DFT results

With r2SCAN, we obtain for YCu4Zn8(110) surface (space group I4/mmm) a surface energy of 1.37 J/m².
With r²SCAN+rVV10, we obtain for Ag2Se3(171) surface (space group Fdd2) (remark: may be polar) a surface energy of 0.40 J/m².
With r2SCAN, we obtain for wurtz-stannite Ag2CdGeS4(010) surface a surface energy of 0.21 J/m².
Calculations on MgCdZn2Se4(001) surface (space group I-42m) with r2SCAN yield a surface energy of 0.52 J/m².
Calculations on Tl2ZnSnS4(110) surface (space group I-42m) with r²SCAN+rVV10 (remark: may be polar) yield a surface energy of 0.75 J/m².
With r2SCAN, we obtain for In5S5Cl(001) surface (space group P21/m) a surface energy of 0.30 J/m².
Calculations on the (130) surface of BaSrZnP2 (space group Cmc21) with r²SCAN+rVV10 yield a surface energy of 0.79 J/m².
Calculations on the (211) surface of antiperovskite Ti3InC (space group Pm-3m) with r2SCAN yield a surface energy of 2.49 J/m².
Calculations on the (10-10) surface of Nb2RuAl3 (space group P63/mmc) with r2SCAN yield a surface energy of 1.89 J/m².
With r²SCAN+rVV10, we obtain for the (110) surface of Cd3BeSe4 (space group P-43m) a surface energy of 0.49 J/m².
With r²SCAN+rVV10, we obtain for Cu2Ga2Te3Se(210) surface (space group C2) a surface energy of 0.55 J/m².
Calculations on YMn4Ga4Al4(101) surface (space group I4/mmm) with r2SCAN yield a surface energy of 1.40 J/m².
With r2SCAN, we obtain for the (102) surface of ZnBe3Se4 (space group I-42m) a surface energy of 0.50 J/m².
With r2SCAN, we obtain for AuCu3-type YSn3(110) surface a surface energy of 0.50 J/m².
With r²SCAN+rVV10, we obtain for Ba4In2Te2Se5(110) surface (space group P4/mbm) a surface energy of 0.62 J/m².
With r2SCAN, we obtain for L12 Cu3Ag(111) surface a surface energy of 1.29 J/m².
Calculations on YZnAlGe2(0001) surface (space group P3m1) with r2SCAN yield a surface energy of 0.90 J/m².
With r²SCAN+rVV10, we obtain for ordered In0.75Al0.25Bi(110) surface (space group P-43m) a surface energy of 0.46 J/m².
Calculations on YInTe3(010) surface (space group Cmc21) with r²SCAN+rVV10 yield a surface energy of 0.12 J/m².
With r²SCAN+U, we obtain for CaCo2O4(100) surface (space group Pmmn) (treated as non-magnetic) a surface energy of 2.22 J/m².
Calculations on Sc5MgGa3(0001) surface (space group P63/mcm) with r2SCAN yield a surface energy of 1.41 J/m².
Calculations on Sr2LaNbO6(11-2) surface (space group P21/c) with r2SCAN yield a surface energy of 0.87 J/m².
With r²SCAN+rVV10, we obtain for AgPN2(213) surface (space group I-42d) (remark: may be polar) a surface energy of 1.92 J/m².
With r2SCAN, we obtain for the (110) surface of CuZn2InSe4 (space group I-42m) a surface energy of 0.42 J/m².
Calculations on thallium arsenic selenide(20-1) surface (space group Cm) with r²SCAN+rVV10 (remark: perhaps lowered by a distortion) yield a surface energy of 0.27 J/m².
With r2SCAN, we obtain for Sc2RuAl3(21-30) surface (space group P63/mmc) a surface energy of 1.62 J/m².
Calculations on In4SnSe8(113) surface (space group P-4) with r²SCAN+rVV10 yield a surface energy of 0.52 J/m².
Calculations on PbGa2Te2Se2(023) surface (space group Cccm) with r²SCAN+rVV10 yield a surface energy of 0.36 J/m².
With r2SCAN, we obtain for Sr2Ge3(111) surface (space group Cmcm) a surface energy of 0.53 J/m².
Calculations on Heusler Pd2TiIn(211) surface with r2SCAN yield a surface energy of 1.59 J/m².
Calculations on RbSF5(210) surface (space group Pnma) with r²SCAN+rVV10 yield a surface energy of 0.16 J/m².
Calculations on the (20-1) surface of Ca4YO(BO3)3 (space group Cm) with r²SCAN+rVV10 yield a surface energy of 0.93 J/m².